formula; case; theory; remark; result
am-SiO2 with a surface OH concentration of 4.1 per nm²; "Cl atom (in Cl3Si; bonded to Si; one of 3 alike) of the adsorbed product of the step O-H* + Si(nPr)Cl3 → O-SiCl3* + C3H8, coverage 0.69 per nm²"; r2SCAN on r2SCAN+rVV10 geometries; "one small patch, and a learned potential made the glass; the surface is metastable, as it has a lower form; the product may have lower forms"; "ground-state QTAIM charge of Cl -0.73 e; QTAIM charge of Cl in the presence of the core hole, including the hole's charge 0.06 e; extra electrons in the adsorbate's Bader volumes with the core hole relative to the ground state (overestimate of charge transfer) 0.09; highest minus lowest initial-state Cl 2p3/2 core-level shift (CLS) among like atoms 0.25 eV"
pristine Ru(0001); "Cl atom (bonded to 3 Ru of the surface; one of 2 alike) of reacted InCl3 (split into ClIn (on Ru) and 2 × Cl (on Ru)), coverage 0.99 per nm²"; r2SCAN on r2SCAN+rVV10 geometries; other products may be lower; "ground-state QTAIM charge of Cl -0.46 e; QTAIM charge of Cl in the presence of the core hole, including the hole's charge -0.03 e; extra electrons in the adsorbate's Bader volumes with the core hole relative to the ground state (overestimate of charge transfer) 0.62"
bare amorphous InGaZnO4; Cl atom (bonded to Hf, and to Zn of the surface) of intact adsorbed HfCl4, coverage 0.86 per nm²; r2SCAN on r2SCAN+rVV10 geometries; one small patch, and a learned potential made the glass; "ground-state QTAIM charge of Cl -0.63 e; QTAIM charge of Cl in the presence of the core hole, including the hole's charge 0.05 e; extra electrons in the adsorbate's Bader volumes with the core hole relative to the ground state (overestimate of charge transfer) 0.26"
am-Al2O3 with a surface OH concentration of 7.2 per nm²; "Cl atom (bonded to Si; Cl-Si 2.21 Å; one of 2 alike) of intact adsorbed Si2Cl6, coverage 0.90 per nm²"; r2SCAN on r2SCAN+rVV10 geometries; "one small patch, and a learned potential made the glass; the surface is metastable, as it has a lower form; a bond of the surface opens"; "ground-state QTAIM charge of Cl -0.74 e; QTAIM charge of Cl in the presence of the core hole, including the hole's charge 0.01 e; extra electrons in the adsorbate's Bader volumes with the core hole relative to the ground state (overestimate of charge transfer) 0.10; highest minus lowest initial-state Cl 2p3/2 core-level shift (CLS) among like atoms 0.19 eV"
pristine Cu(111); Cl atom (bonded to 3 Cu of the surface) of reacted Al2Cl6 (split into Al2Cl5 (on Cu) and Cl (on Cu)), coverage 1.14 per nm²; r2SCAN on r2SCAN+rVV10 geometries; other products may be lower; "ground-state QTAIM charge of Cl -0.53 e; QTAIM charge of Cl in the presence of the core hole, including the hole's charge -0.02 e; extra electrons in the adsorbate's Bader volumes with the core hole relative to the ground state (overestimate of charge transfer) 0.60"
H-terminated Si(100)-(2×1) (one H per dimer atom); "Cl atom (bonded to Al; one of 3 alike) of intact adsorbed AlCl3, coverage 0.85 per nm²"; r2SCAN on r2SCAN+rVV10 geometries; -; "ground-state QTAIM charge of Cl -0.80 e; QTAIM charge of Cl in the presence of the core hole, including the hole's charge -0.01 e; extra electrons in the adsorbate's Bader volumes with the core hole relative to the ground state (overestimate of charge transfer) 0.13; highest minus lowest initial-state Cl 2p3/2 core-level shift (CLS) among like atoms 0.20 eV"